Computed values

| compound | space group | case | method | remark | bulk modulus B0 [GPa] | lab value |
|---|---|---|---|---|---|---|
| Sc4Ir3 | R-3m | - | DFT (PBEsol) | - | 139 | - |
| Fe3C2 | Cmcm | - | SevenNet-l3i5 (machine-learned potential) | - | 283 | - |
| TiTaCo5Pt | Pmm2 | - | PET-OMat-S (machine-learned potential) | - | 198 | - |
| MnP-type PdSi | Pnma | - | PET-OMat-S (machine-learned potential) | - | 143 | - |
| CdO | Fm-3m | - | DFT (PBEsol) | - | 146 | bulk modulus = 148 GPa (monteponite, isothermal) |
| Zr3PdNi3Bi4 | Pm | - | PET-OMat-S (machine-learned potential) | - | 65 | - |
| Sc2InTe | R-3m | - | r2SCAN meta-GGA | - | 63 | - |
| Hf2CS | P63/mmc | in the unit cell of Hf2CSe | r2SCAN meta-GGA | - | 136 | - |
| LaPd6As | P4/mmm | - | DFT (PBEsol) | - | 148 | - |
| In3Al2Ga2N2As5 | Cm | - | PET-OMat-S (machine-learned potential) | - | 70 | - |
| FeNi3 | I4/mmm | - | r2SCAN meta-GGA | - | 209 | - |
| TiV4Mo | F-43m | - | PET-OMat-S (machine-learned potential) | - | 172 | - |
| CdAt2 | I-42d | - | HSE06 hybrid DFT | - | 5 | - |
| MnFe2Al | P4/mmm | - | PET-OMat-S (machine-learned potential) | - | 102 | - |
| SrW2Se6 | C2/m | - | PET-MAD-S 1.6 (machine-learned potential) | - | 49 | - |
| WFe4 | I4/m | - | DFT (PBEsol) | doubtful | 313 | - |
| MnS2 | P63mc | - | rev-vdW-DF2 | - | 31 | MnS2 (hauerite, Pa-3): bulk modulus = 76 GPa (powder, isothermal, static compression) |
| La2OsRu2Ni | C2/m | - | MACE-MPA-0 (machine-learned potential) | - | 144 | - |
| BaMgS2 | Pmmn | - | DFT (PBEsol) | - | 53 | - |
| ZrCo7 | P-6m2 | in the unit cell of TiCo7 | MACE-MPA-0 (machine-learned potential) | - | 259 | - |
| ordered ZnS0.5Se0.25Te0.25 | I-42m | - | Stillinger-Weber (force field) | - | 81 | - |
| Rb2SeI6 | Fm-3m | - | HSEsol | - | 13 | - |
| Cd2AuZn3 | R-3m | - | PET-OMat-S (machine-learned potential) | - | 73 | - |
| Fe3PdNi12 | P4/mmm | - | PET-OMat-S (machine-learned potential) | - | 179 | - |